According to LDA on r²SCAN+rVV10 geometries, free-standing TiO$_{2}$ in the rutile structure (P42/mnm, (001) slab, thickness = 10 cation layers) (2×2 slab, coverage of 4 NH$_{3}$ per 84 Å² on each face) (remark: not checked against measurements; these methods wrongly put other TiO2 phases below rutile) has an energy above the bulk rutile polymorph (P42/mnm) plus free NH$_{3}$ at 0 K of 124.4 meV per cation.